DFT results

r2SCAN+rVV10 gives RbSbS2 in #15 a computed min. direct gap of 1.93 eV.